First-principles data

A neutral S-on-Hg antisite in MgCd2HgS4 in P3m1 (32-atom cell, from the pure elements) was studied in HSE06 hybrid DFT (remark: doubtful: it includes the strain energy of another functional's geometry), where its E_form equals 1.94 eV.
A neutral Se vacancy (site 2 of 2) in Y4SiSe3 in I4/mmm (32-atom cell, from the pure elements) was studied in OFR2 (remark: doubtful: it includes the strain energy of another functional's geometry), where its E_form equals 4.52 eV.